When the reaction WO(Cp)* → W(Cp)* + O* on W(110) is calculated with rev-vdW-DF2 (remark: this method puts whole depositions too far uphill), the reaction energy with each species adsorbed separately is -0.11 eV.

When the I-transfer step from adsorbed MoOI4 to the Mo(321) surface, MoOI4* → MoOI3* + I* is calculated with r2SCAN+rVV10//rev-vdW-DF2 (remark: this method puts whole depositions too far uphill; a pose with a barely broken bond is lower), the reaction energy with each species adsorbed separately is -1.66 eV.

We ran optB88-vdW//r2SCAN+rVV10 on the reaction HfCl4 → HfCl3* + Cl* at a full inhibitor layer of (dimethylamino)trimethylsilane (bound by SiMe3(NMe2) + H* → SiC3H9* + C2H7N; 2.5 per nm²), less one molecule per cell, on amorphous HfO2 with 6.7×10¹⁴ OH/cm² (1.19 nm² cell) (remark: not checked against measurements; in the adsorbed product the ligand only bridges to the surface; one patch of a glass that a learned potential made) and found that its reaction energy to the adsorbed products, relative to the separated reactants is -2.06 eV.

When the reaction SiBr3Cl* → SiBr3* + Cl* on Si-terminated C54-TiSi2(111) is calculated with rev-vdW-DF2 (remark: not checked against measurements), the reaction energy with each species adsorbed separately is -0.89 eV.

We ran optB88-vdW//rev-vdW-DF2 on CHCCHCHCC(ads) → CHCCH(ads) + CHCC(ads) on IrSi(011) with Si termination, axes b < a < c (remark: not checked against measurements) and found that its reaction energy with each species adsorbed separately is 0.91 eV.

We ran rev-vdW-DF2 on the reaction Hf(N(CH3)2)2(NH2)* → Hf(N(CH3)2)2(NH)* + H* on Hf/N-terminated HfN(100) (remark: this method puts whole depositions too far uphill; the program warned about an electronic state) and found that its reaction energy with each species adsorbed separately is -0.58 eV.

When the reaction O-H* + ZrCp(NMe2)3 → O-Zr(C5H5)(NMe2)2* + HNMe2 (with further changes of bonds; ZrCp(NMe2)3 = (cyclopentadienyl)tris(dimethylamido)zirconium) on amorphous SiO2 with 4.1 OH per nm² (1.45 nm² cell) is calculated with HSE06-D3(BJ)//r2SCAN+rVV10 (remark: not checked against measurements; one patch of a glass that a learned potential made; the gaseous product is hardly bound there; the slab has a lower form), the reaction energy to the adsorbed products, relative to the separated reactants is -2.08 eV.

We ran RPBE//rev-vdW-DF2 on *Al(CH3)3F + *RuF4 → *Al(CH3)2F + *Ru(CH3)F4 on Al-terminated RuAl(100) (remark: this method puts whole depositions too far uphill) and found that its reaction energy with each species adsorbed separately is -0.16 eV.

We ran rev-vdW-DF2 on r2SCAN+rVV10 geometries on the reaction Si-O + HF → Si-F + H-O of one molecule with one Si-O bond in Al2SiO5 (amorphous) (at one 1.61 Å bond picked for a low product, with the attacked Si bonded to 4 O, and the leaving O to 1 Si and 1 Al at an angle of 155° to the bond) (remark: the same calculation in r2SCAN+rVV10 missed its lab check on reaction energies; a learned potential made the glass; other bonds change too; the search is unsure in glasses with a metal; the molecule splits at another bond first) and found that its ΔrE relative to the infinitely separated molecule and glass, negative if exoergic is -0.97 eV.

When the reaction CH2C(CH2)CO* → CH2CCH2* + CO* on Ru(10-11) is calculated with rev-vdW-DF2 (remark: not checked against measurements), the reaction energy with each species adsorbed separately is -0.64 eV.

We ran rev-vdW-DF2//r2SCAN+rVV10 on the etch step (*Si)2(*SiF)SiF + F2(g) → (*Si)(*SiF)SiF2 + *SiF (F2 breaking the Si-Si back bond; doped with As; As in place of a subsurface Si, two bonds from the site) on F-terminated Si(100)-(2×1) (one F per dimer atom) (1.18 nm² cell) (remark: not checked against measurements; a state is metallic, and so sensitive to the k-mesh; for very heavy doping, and the dopant's effect is uncertain by about 0.1 eV) and found that its ΔE_rxn from isolated reactants to product is -6.69 eV.

When the surface reaction Al(N(CH3)2)F2(ads) → Al(N(CH3)2)F(ads) + F(ads) on Al-terminated γ-TiAl(110) is calculated with RPBE//rev-vdW-DF2 (remark: this method puts whole depositions too far uphill), the reaction energy with each species adsorbed separately is 0.51 eV.